Calculated properties

At the PBEsol level, MgCrO4 [Cmcm] (-1% uniaxial strain along [001]) shows a maximum first-shell Mg–neighbour separation r$_{max}$ of 2.091 Å and a strain averaged over the two transverse directions of 0.181 %.